DFT results

Li2GeSeS2 (Cmc21) was studied in r2SCAN meta-GGA, where its magnitude of the S quadrupole coupling constant equals 28.5 MHz and its highest zero-field quadrupole resonance frequency of the S nuclei equals 14.3 MHz.
Within r²SCAN+U, monoclinic Sr2MgNpO6 (P2_1/c) is found to have a magnitude of the Mg quadrupole coupling constant of 0.545 MHz and a highest zero-field quadrupole resonance frequency of the Mg nuclei of 0.160 MHz.
Within r2SCAN meta-GGA, orthorhombic CaNi4Ge (Cmmm) is found to have a magnitude of the Ge quadrupole coupling constant of 34.7 MHz and a highest zero-field quadrupole resonance frequency of the Ge nuclei of 5.72 MHz.
HfCo3B (Pm-3m) was studied in r2SCAN meta-GGA, where its magnitude of the Co quadrupole coupling constant equals 13.7 MHz, its highest zero-field quadrupole resonance frequency of the Co nuclei equals 2.82 MHz, its electric field gradient Vzz at B equals 0.14 ×10²¹ V/m², its asymmetry parameter of the electric field gradient at B equals 0.00, its magnitude of the B quadrupole coupling constant equals 0.134 MHz and its highest zero-field quadrupole resonance frequency of the B nuclei equals 0.067 MHz.
monoclinic Co(BF4)2 (C2/c) was studied in r²SCAN+U+rVV10, where its magnitude of the B quadrupole coupling constant equals 0.816 MHz and its highest zero-field quadrupole resonance frequency of the B nuclei equals 0.408 MHz.
tetragonal SrMgPt2Zn (I-4m2) was studied in r2SCAN meta-GGA, where its magnitude of the Mg quadrupole coupling constant equals 1.55 MHz, its highest zero-field quadrupole resonance frequency of the Mg nuclei equals 0.466 MHz, its electric field gradient Vzz at Zn equals 1.14 ×10²¹ V/m², its asymmetry parameter of the electric field gradient at Zn equals 0.00, its magnitude of the Zn quadrupole coupling constant equals 3.36 MHz and its highest zero-field quadrupole resonance frequency of the Zn nuclei equals 1.01 MHz.
Within r²SCAN+U, ZnMn2GaO6 (P1) is found to have a magnitude of the Ga quadrupole coupling constant of 17.7 MHz and a highest zero-field quadrupole resonance frequency of the Ga nuclei of 8.90 MHz.
monoclinic RbMnNpS4 (P2_1/m) was studied in r²SCAN+rVV10, where its magnitude of the Mn quadrupole coupling constant equals 41.4 MHz and its highest zero-field quadrupole resonance frequency of the Mn nuclei equals 11.7 MHz.
LiSr2CuAs2 (P-6m2) was studied in r2SCAN meta-GGA, where its magnitude of the Sr quadrupole coupling constant equals 13.1 MHz, its highest zero-field quadrupole resonance frequency of the Sr nuclei equals 2.19 MHz, its electric field gradient Vzz at Cu equals 9.08 ×10²¹ V/m², its asymmetry parameter of the electric field gradient at Cu equals 0.00, its magnitude of the Cu quadrupole coupling constant equals 48.3 MHz and its highest zero-field quadrupole resonance frequency of the Cu nuclei equals 24.1 MHz.
Within r2SCAN meta-GGA, orthorhombic LaNi2Ge (Pmma) is found to have a magnitude of the Ge quadrupole coupling constant of 14.9 MHz and a highest zero-field quadrupole resonance frequency of the Ge nuclei of 2.48 MHz.
Within r2SCAN meta-GGA, PrRu3B2 (P6/mmm) is found to have a magnitude of the B quadrupole coupling constant of 0.129 MHz and a highest zero-field quadrupole resonance frequency of the B nuclei of 0.065 MHz.
CoPt5As (P4/mmm) was studied in r2SCAN meta-GGA, where its magnitude of the As quadrupole coupling constant equals 22.4 MHz and its highest zero-field quadrupole resonance frequency of the As nuclei equals 11.2 MHz.